Formula	Case	Theory	Remark	Result
a free-standing (010) film of 6 cation layers cut from polar orthorhombic (Pca21) Hf0.5Zr0.5O2	polar axis c, Hf and Zr in alternate planes, 2×1 cell, bare, doped with 1 Ti for Hf per 53 Å² cell, dopants in the second cation layer	LDA on r2SCAN+rVV10 geometries	not checked against measurements	solution energy (taking up rutile TiO2 and giving off monoclinic HfO2) -0.268 eV per Ti; change on doping in the vacuum-level step (face near the dopants minus far face) -0.17 eV
unsupported (001) nanosheet comprising 6 cationic layers of antipolar Pbca-ZrO₂	orientation indexed to a 10.1 × 5.3 × 5.1 Å cell, clean slab, 1 substitutional Ti at Zr sites in each 53 Å² lateral cell, dopants one cation layer below the surface	one-shot HSE06 on r2SCAN+rVV10 orbitals and geometries	not checked against measurements; includes a lasting rearrangement of the host	solution energy (taking up rutile TiO2 and giving off monoclinic ZrO2) 0.303 eV per Ti
vacuum-separated HfO₂ (001) slab containing 6 cation layers and constructed from the monoclinic structure (space group P21/c)	bare 2×1 supercell of 53 Å² with 1 Ti substituting for Hf, dopants in the surface cation layer	PBEsol on r2SCAN+rVV10 geometries	not checked against measurements; includes a lasting rearrangement of the host	solution energy (taking up rutile TiO2 and giving off monoclinic HfO2) -0.677 eV per Ti; change on doping in the vacuum-level step (face near the dopants minus far face) 0.31 eV